We ran revTPSS on GeAsSe in Pnna and found that its computed minimum direct band gap is 1.793 eV. When Mg3S2Se in P6_3mc (external pressure of 2 GPa) is calculated with GW (G0W0@r2SCAN), the computed minimum direct band gap is 4.945 eV and the 50th-percentile optical transition energy is 8.789 eV. When C6H6BIO2 in P-1 is calculated with HSE06+D3, the computed minimum direct band gap is 4.463 eV. We ran HSE06+D3 on Au2Bi2O2SSe in P4mm and found that its computed minimum direct band gap is 1.167 eV.